Simulation summary

## CdS (cadmium sulfide) (R3m)
GGA-PBEsol results
lowest optical phonon at the zone centre (negative if imaginary): 25.77 cm⁻¹

## alpha-magnesium sesquicarbide, (001) in-plane biaxial strain of -3.6%
r²SCAN results
lowest optical phonon at the zone centre (negative if imaginary): 107.8 cm⁻¹
mean electronic relative permittivity: 5.218
long-wavelength refractive index (mean over directions): 2.284

## 1T-silicon ditelluride (P-3m1)
rVV10 results
lowest optical phonon at the zone centre (negative if imaginary): 76.91 cm⁻¹

## scheelite-type scandium vanadate (I4_1/a)
r²SCAN results
lowest optical phonon at the zone centre (negative if imaginary): 184.6 cm⁻¹
mean electronic relative permittivity: 5.529
long-wavelength refractive index (mean over directions): 2.351
birefringence (extraordinary less ordinary index): -0.165

## Ba2Ga4InMgZn2 (C222), (001) in-plane biaxial strain of -1.5%
HSE results
lowest optical phonon at the zone centre (negative if imaginary): 58.86 cm⁻¹

## ZnTiN2 (zinc titanium nitride) (P3m1)
GGA-PBEsol results
lowest optical phonon at the zone centre (negative if imaginary): 74.99 cm⁻¹
mean electronic relative permittivity: 12.28
long-wavelength refractive index (mean over directions): 3.503

## Pb2SSe2Zn (P-3m1)
r²SCAN results
lowest optical phonon at the zone centre (negative if imaginary): -38.92 cm⁻¹

## AlO4W (C2/m), (010) in-plane biaxial strain of -0.5%
GGA-PBEsol results
lowest optical phonon at the zone centre (negative if imaginary): 150.7 cm⁻¹

## wolframite-type scandium tantalate, -1% strain applied along the [010] axis
GGA-PBEsol results
lowest optical phonon at the zone centre (negative if imaginary): 112.8 cm⁻¹
mean electronic relative permittivity: 5.117
long-wavelength refractive index (mean over directions): 2.262

## NZr2 (I4_1/amd)
r²SCAN results
lowest optical phonon at the zone centre (negative if imaginary): 160.1 cm⁻¹

## Ga2Pd4ScZr (P-6m2)
GGA-PBEsol results
lowest optical phonon at the zone centre (negative if imaginary): 70.18 cm⁻¹
resistivity from phonons at 300 K (in the basal plane): 26.15 μΩ cm
resistivity from phonons at 300 K (along c): 56.24 μΩ cm
electron-phonon coupling constant λ: 0.551
electrons' mean free path at 300 K: 4.067 nm

## ordered Cs0.25Rb0.25K0.5CdAs (C2/m), +2.4% strain applied along the [001] axis
MACE-MPA-0 (machine-learned potential) results
lowest optical phonon at the zone centre (negative if imaginary): 34.98 cm⁻¹

## AgPt2Sc (P4/mmm)
GGA-PBEsol results
lowest optical phonon at the zone centre (negative if imaginary): 98.64 cm⁻¹

## CsCl-type MnPd, (001) in-plane biaxial strain of +2.4%
HSE results
remark: not the ground state
lowest optical phonon at the zone centre (negative if imaginary): 184.0 cm⁻¹

## ordered CaSn0.5Ge0.5Se2 (P2/m)
GGA-PBEsol results
lowest optical phonon at the zone centre (negative if imaginary): 32.94 cm⁻¹

## Au6AgPd (Cmmm), on the lattice of Au6LiAg
PET-MAD-S 1.6 (machine-learned potential) results
lowest optical phonon at the zone centre (negative if imaginary): 54.24 cm⁻¹

## BrClGe (C2/m)
rVV10 results
remark: doubtful: it relaxed to a cell whose proportions differ from the given one's by over 8%
lowest optical phonon at the zone centre (negative if imaginary): 42.64 cm⁻¹

## InN4Sc2Y (Cmmm), (001) in-plane biaxial strain of +0.5%
PET-OMAD-S (machine-learned potential) results
lowest optical phonon at the zone centre (negative if imaginary): 118.2 cm⁻¹

## H6KMgRh (F-43m)
MACE-MPA-0 (machine-learned potential) results
lowest optical phonon at the zone centre (negative if imaginary): -309.1 cm⁻¹

## SiZn2 (Fm-3m)
HSE results
lowest optical phonon at the zone centre (negative if imaginary): 137.6 cm⁻¹

## Cl3Cs2FH2 (Fmm2)
r²SCAN results
lowest optical phonon at the zone centre (negative if imaginary): 19.35 cm⁻¹

## GaNbZn2 (P4/mmm), -2.25% strain applied along the [100] axis
PET-OMat-S (machine-learned potential) results
lowest optical phonon at the zone centre (negative if imaginary): 138.2 cm⁻¹

## AgY4Zn (P4/mmm)
GGA-PBEsol results
lowest optical phonon at the zone centre (negative if imaginary): 62.36 cm⁻¹
resistivity from phonons at 300 K (in the basal plane): 86.80 μΩ cm
resistivity from phonons at 300 K (along c): 442.0 μΩ cm
electron-phonon coupling constant λ: 0.967
electrons' mean free path at 300 K: 1.773 nm

## AsF6InV (P3), lattice fixed to that of VInSbF6
GGA-PBEsol results
lowest optical phonon at the zone centre (negative if imaginary): 80.22 cm⁻¹

## Nb5Ni (Cmmm), +2% biaxial strain in the (001) plane
MACE-MPA-0 (machine-learned potential) results
lowest optical phonon at the zone centre (negative if imaginary): 83.11 cm⁻¹

## LaF2I (R-3m)
PBEsol+D3 results
lowest optical phonon at the zone centre (negative if imaginary): 45.92 cm⁻¹

## CoB (cobalt monoboride) (Pnma), (010) in-plane biaxial strain of -3%
GGA-PBEsol results
lowest optical phonon at the zone centre (negative if imaginary): 210.9 cm⁻¹

## Te (tellurium) (P3_121), under +3% shear between [0001] and [1-100]
PET-OMat-S (machine-learned potential) results
lowest optical phonon at the zone centre (negative if imaginary): 74.20 cm⁻¹

## B2Ga2InN5 (R3m), pressure: 1.5 GPa
GGA-PBEsol results
lowest optical phonon at the zone centre (negative if imaginary): 63.84 cm⁻¹

## Au2RhZr (P4/mmm)
PET-OMat-S (machine-learned potential) results
lowest optical phonon at the zone centre (negative if imaginary): 69.13 cm⁻¹

## Ga2Se6Zn3 (R3)
r²SCAN results
lowest optical phonon at the zone centre (negative if imaginary): 55.45 cm⁻¹
mean electronic relative permittivity: 6.471
long-wavelength refractive index (mean over directions): 2.544

## MgZr3 (I4/mmm), (001)-plane biaxial strain: +1.5%, cell clamped out of plane
GGA-PBEsol results
lowest optical phonon at the zone centre (negative if imaginary): 108.7 cm⁻¹